r2SCAN predicts that Pd6Sn2Si (space group #189) has a single-crystal elastic constant C11 of 232 GPa, a single-crystal elastic constant C12 of 131 GPa, a single-crystal elastic constant C13 of 135 GPa, a single-crystal elastic constant C33 of 167 GPa and a single-crystal elastic constant C44 of 69.0 GPa.
r2SCAN predicts that Ba2Rh3Ir2B4 (space group #69) has a single-crystal elastic constant C44 of 68.7 GPa, a single-crystal elastic constant C55 of 75.2 GPa and a single-crystal elastic constant C66 of 74.8 GPa.
r2SCAN+rVV10 predicts that TaMo2Te4Se2 (space group R3m) has a single-crystal elastic constant C11 of 139 GPa, a single-crystal elastic constant C12 of 35.2 GPa, a single-crystal elastic constant C13 of 13.7 GPa, a single-crystal elastic constant C33 of 41.7 GPa, a single-crystal elastic constant C44 of 15.0 GPa and a single-crystal elastic constant C14 of 1.2 GPa.
r2SCAN gives Y2Mn2GeSiC (space group #8) a single-crystal elastic constant C44 of 93.5 GPa, a single-crystal elastic constant C55 of 73.2 GPa, a single-crystal elastic constant C66 of 67.9 GPa, a single-crystal elastic constant C15 of 10.8 GPa, a single-crystal elastic constant C25 of 6.0 GPa and a single-crystal elastic constant C35 of -14.9 GPa.
r2SCAN gives CaLaO(BO3) (space group #62) a single-crystal elastic constant C11 of 163 GPa, a single-crystal elastic constant C12 of 69.3 GPa, a single-crystal elastic constant C13 of 83.2 GPa, a single-crystal elastic constant C22 of 149 GPa, a single-crystal elastic constant C23 of 61.6 GPa and a single-crystal elastic constant C33 of 175 GPa.
r2SCAN gives Sr2MgZrS5 (space group #36) a single-crystal elastic constant C44 of 27.5 GPa, a single-crystal elastic constant C55 of 23.2 GPa and a single-crystal elastic constant C66 of 32.3 GPa.
r2SCAN gives RhP3O9 (space group #9) a single-crystal elastic constant C44 of 49.2 GPa, a single-crystal elastic constant C55 of 56.7 GPa, a single-crystal elastic constant C66 of 61.4 GPa, a single-crystal elastic constant C15 of -18.4 GPa, a single-crystal elastic constant C25 of 12.1 GPa and a single-crystal elastic constant C35 of 3.1 GPa.
r2SCAN predicts that Sc8RuIr2 (space group #12) has a single-crystal elastic constant C11 of 133 GPa, a single-crystal elastic constant C12 of 73.6 GPa, a single-crystal elastic constant C13 of 66.5 GPa, a single-crystal elastic constant C22 of 150 GPa, a single-crystal elastic constant C23 of 76.8 GPa and a single-crystal elastic constant C33 of 137 GPa.
r2SCAN gives BaCr2S4 (space group Pmmn) a single-crystal elastic constant C44 of 23.8 GPa, a single-crystal elastic constant C55 of 40.4 GPa and a single-crystal elastic constant C66 of 15.8 GPa.
r2SCAN gives CaRh4As3 (space group #123) a single-crystal elastic constant C11 of 229 GPa, a single-crystal elastic constant C12 of 107 GPa, a single-crystal elastic constant C13 of 93.7 GPa, a single-crystal elastic constant C33 of 166 GPa, a single-crystal elastic constant C44 of 54.1 GPa and a single-crystal elastic constant C66 of 93.1 GPa.
r2SCAN gives YScAl3Si2 (space group Cm) a single-crystal elastic constant C46 of 2.0 GPa.
r2SCAN predicts that CaScMg2Pd4 (space group R-3m) has a single-crystal elastic constant C11 of 138 GPa, a single-crystal elastic constant C12 of 71.4 GPa, a single-crystal elastic constant C13 of 60.6 GPa, a single-crystal elastic constant C33 of 77.0 GPa, a single-crystal elastic constant C44 of 25.8 GPa and a single-crystal elastic constant C14 of -11.6 GPa.
r2SCAN+rVV10 gives C8H8B2F4 (space group #14) a single-crystal elastic constant C44 of 9.5 GPa, a single-crystal elastic constant C55 of 9.0 GPa, a single-crystal elastic constant C66 of 6.7 GPa, a single-crystal elastic constant C15 of 1.8 GPa, a single-crystal elastic constant C25 of -2.1 GPa and a single-crystal elastic constant C35 of 1.4 GPa.
r2SCAN+rVV10 gives C11H10ClNO2S (space group #2) a single-crystal elastic constant C24 of 0.2 GPa, a single-crystal elastic constant C25 of -0.9 GPa, a single-crystal elastic constant C26 of 2.9 GPa, a single-crystal elastic constant C34 of 5.4 GPa, a single-crystal elastic constant C35 of 0.6 GPa and a single-crystal elastic constant C36 of -1.7 GPa.
r2SCAN gives NbMn2B4 (space group #71) a single-crystal elastic constant C44 of 212 GPa, a single-crystal elastic constant C55 of 206 GPa and a single-crystal elastic constant C66 of 233 GPa.
r2SCAN gives V2Fe3Pt3 (space group #47) a single-crystal elastic constant C44 of 157 GPa, a single-crystal elastic constant C55 of 131 GPa and a single-crystal elastic constant C66 of 139 GPa.
r2SCAN gives BaNi8As4 (space group #87) a single-crystal elastic constant C16 of 13.0 GPa.
r2SCAN gives K5U2O4F9 (space group C2/c) a single-crystal elastic constant C11 of 59.7 GPa, a single-crystal elastic constant C12 of 27.4 GPa, a single-crystal elastic constant C13 of 27.0 GPa, a single-crystal elastic constant C22 of 48.3 GPa, a single-crystal elastic constant C23 of 27.1 GPa and a single-crystal elastic constant C33 of 62.3 GPa.
r2SCAN gives Nb3PSe3 (space group #176) a single-crystal elastic constant C11 of 141 GPa, a single-crystal elastic constant C12 of 39.8 GPa, a single-crystal elastic constant C13 of 61.0 GPa, a single-crystal elastic constant C33 of 163 GPa and a single-crystal elastic constant C44 of 69.6 GPa.
r2SCAN gives Y2GeO5 (space group #62) a single-crystal elastic constant C11 of 227 GPa, a single-crystal elastic constant C12 of 96.1 GPa, a single-crystal elastic constant C13 of 96.6 GPa, a single-crystal elastic constant C22 of 264 GPa, a single-crystal elastic constant C23 of 132 GPa and a single-crystal elastic constant C33 of 240 GPa.
r2SCAN+rVV10 predicts that Sc3Te2Se2 (space group C2/m) has a single-crystal elastic constant C46 of -0.4 GPa.
r2SCAN+rVV10 gives C12H10N4O2 (space group #14) a single-crystal elastic constant C46 of -1.3 GPa.
r2SCAN predicts that La4YN4 (space group C2/m) has a single-crystal elastic constant C46 of 3.5 GPa.
r2SCAN gives Ag3GeP7 (space group #11) a single-crystal elastic constant C11 of 144 GPa, a single-crystal elastic constant C12 of 52.5 GPa, a single-crystal elastic constant C13 of 39.7 GPa, a single-crystal elastic constant C22 of 142 GPa, a single-crystal elastic constant C23 of 32.3 GPa and a single-crystal elastic constant C33 of 147 GPa.